clean RuAl(110) surface, surface Ru atom (bonded to 6 Al and 4 Ru, and to N of the adsorbate; 0.1 Å above the adsorbate-free surface's top heavy atom) beside reacted NO (split into N (on Al and Ru) and O (on Al and Ru)), surface concentration Γ = 1.00 nm⁻² by r2SCAN ΔSCF on r2SCAN+rVV10 geometries (remark: its lab check passed, but had no case like this; its calibration, in a metal, may not carry over; other products may be lower) → core-level Ru 3d5/2 binding energy (from the Fermi level, calibrated to one measured line) 279.50 eV
Ru(0001), with a quarter layer of O in hcp hollows (2×2), surface Ru atom (bonded to 9 Ru, and to I and Ti of the adsorbate; 1.1 Å below the adsorbate-free surface's top heavy atom; one of 2 alike) beside intact adsorbed TiI4, coverage 0.99 per nm² by r2SCAN ΔSCF on r2SCAN+rVV10 geometries (remark: its lab check passed, but had no case like this; partly dissociated, with a bond stretched by over 18%; at best metastable, as a reacted form is lower; a bond of the surface opens) → core-level Ru 3d5/2 binding energy (from the Fermi level, calibrated to one measured line) 279.74 eV, core-level Ru 3d5/2 binding-energy shift (relative to the substrate's own line) -0.26 eV, initial-state part of the Ru 3d5/2 shift (relative to the substrate's own line) -0.23 eV, final-state (screening) part of the Ru 3d5/2 shift (relative to the substrate's own line) -0.03 eV
gaseous bis(ethylcyclopentadienyl)ruthenium (Ru(EtCp)2), Ru atom (bonded to 10 C), single molecule in vacuum by r2SCAN ΔSCF on r2SCAN+rVV10 geometries (remark: its lab check passed, but lacked some of these elements; its calibration, in a metal, may not carry over; less sure for a transition metal in a compound) → core-level Ru 3d5/2 binding energy (from the vacuum level, calibrated to one measured line) 285.48 eV
(-111)-oriented monoclinic HfO2 after surface hydroxylation (2.3 × 10¹⁴ terminal and 2.3 × 10¹⁴ bridging OH groups/cm²), Ru atom (in C8H8O2Ru; bonded to 6 C, and to O of the surface) of the adsorbed product of the step Ru(chd)(CO)3 → Ru(chd)(CO)2* + CO (chd = 1,3-cyclohexadiene), surface concentration Γ = 0.76 nm⁻² by HSE06 ΔSCF on r2SCAN+rVV10 geometries (remark: its lab check passed, but had no case like this; its calibration, in a metal, may not carry over; the product may have lower forms; less sure for a transition metal in a compound) → core-level Ru 3d5/2 binding energy (from the vacuum level of the adsorbate-free surface, calibrated to one measured line) 286.21 eV
gaseous ruthenium tetroxide (RuO4), Ru atom (bonded to 4 O), isolated molecule by PBEsol ΔSCF on r2SCAN+rVV10 geometries (remark: its lab check passed, but lacked some of these elements; its calibration, in a metal, may not carry over; functionals disagree widely; less sure for a transition metal in a compound) → core-level Ru 3d5/2 binding energy (from the vacuum level, calibrated to one measured line) 294.84 eV